Computed values

compound & space group & system & method & remark & workfunction [eV] & observed \\
\hline
SrMg2InSn & I4mm & (100) surface, 11.7 Å film & r2SCAN meta-GGA & doubtful: the k-mesh, or the interpolation on it, may be too coarse & 3.62 & - \\
Y2Cu2Ga & Cmmm & (110) surface, 3.9 Å film & optPBE-vdW & - & 3.23 & - \\
Ni2AuCu8 & C2/m & (001) surface, 16.5 Å film & r2SCAN+rVV10 & - & 4.49 & - \\
Ni2Si & P-62m & (10-10) surface, 16.6 Å film & DFT (PBEsol) & - & 5.05 & Ni2Si (Pnma): work function = 4.79 eV (polycrystal) \\
CrCoB & Fmmm, orthorhombic & (110) surface, 3.5 Å slab & DFT (PBEsol) & doubtful & 4.58 & - \\
Zr2Mo2C3 & R3m, rhombohedral & (11-20) surface, 6.3 Å slab & r2SCAN+SOC & - & 3.32 & - \\
Ca2Ir2In & - & slab cut parallel to the (100) plane, with a thickness of about 10 Å, orientation given in the ordered crystal's own axes & GAM & - & 3.02 & - \\
SrMg2Ag4 & - & (100) film, about 11 Å thick (on the ordered crystal's own axes), with Pd for the outermost Ag & vdW-DF2 & - & 4.47 & - \\
Pt2Al3 & P-3m1 & (11-20) surface, 6.3 Å film & r2SCAN meta-GGA & - & 4.76 & - \\
WSnS2Se2 & - & nanosheet & DFT (PBEsol) & doubtful & 5.58 & - \\
TiNb2Si6 & C222, orthorhombic & (001) surface, 13.1 Å slab & HSE06 hybrid DFT & - & 4.00 & - \\
BaAuAl2Ge & I4mm & (100) surface, 11.1 Å film & r2SCAN+SOC & - & 3.40 & - \\
Hf2PdSi2 & C2/m, monoclinic & (100) surface, 8.9 Å slab & r2SCAN meta-GGA & - & 4.14 & - \\
Sc2InN & P63/mmc, hexagonal & (10-10) surface, 11.2 Å slab & DFT-LDA & - & 2.81 & - \\
Ag5Al & - & slab cut parallel to the (10-10) plane, t_film ≈ 9 Å, surface ∥ parent {11-20}_hex, Cu replacing the outermost Ag & HSE06 hybrid DFT & - & 4.37 & - \\
TaAu2Cu & P4mm & (110) surface, 6.1 Å film & DFT (PBEsol) & - & 4.71 & - \\
Cu3Al4 & R3m, rhombohedral & (11-20) surface, 6.8 Å slab & SCAN+rVV10 & - & 4.36 & - \\
MgMo4Ir5 & P4/mmm, tetragonal & (110) surface, 7.8 Å slab & DFT (PBEsol) & - & 4.74 & - \\
Pd8GaGe2 & Immm, orthorhombic & (001) surface, 11.6 Å slab & r2SCAN+SOC & - & 4.84 & - \\
Ti2Ni3Si4 & P-3m1 & (11-20) surface, 5.7 Å film & HSE12s & - & 4.45 & - \\
Ta2NbWC2 & P3m1, trigonal & (11-20) surface, 4.6 Å slab & DFT (PBEsol) & - & 3.74 & - \\
NbCo3 & R-3m & (0001) surface, 14.4 Å film & DFT (PBEsol) & - & 4.91 & - \\
HfNiGe & P63mc, hexagonal & (10-10) surface, 3.5 Å slab & r2SCAN meta-GGA & - & 4.69 & - \\
Sc4AuGa3 & P4/mmm, tetragonal & (110) surface, 7.1 Å slab & r2SCAN meta-GGA & - & 3.99 & - \\